Within HSE06+D3, triclinic C<sub>10</sub>H<sub>12</sub>O<sub>8</sub> (#2) is found to have a computed bandgap of 4.62 eV.

tetragonal CuH<sub>4</sub>WNTe<sub>4</sub> (#82) was studied in rev-vdW-DF2, where its direction-averaged hole mass m<sub>h</sub> (harmonic mean) equals 0.871 m_0, its Hill shear modulus equals 7.71 GPa, its Young's modulus (Voigt–Reuss–Hill average) equals 20.53 GPa, its second-order elastic constant C<sub>11</sub> equals 25.66 GPa and its second-order elastic constant C<sub>12</sub> equals 17.50 GPa.

Within SevenNet-0 (machine-learned potential), monoclinic CaO<sub>6</sub>Br<sub>2</sub> (#15) (remark: without LO-TO splitting) is found to have a highest-frequency Γ mode without LO–TO splitting of 774 cm^-1.

monoclinic CaAu<sub>2</sub>GeS<sub>2</sub>Se<sub>2</sub> (#5) (+2.4% (100) biaxial strain) was studied in rev-vdW-DF2, where its electron band mass equals 0.33 m_0.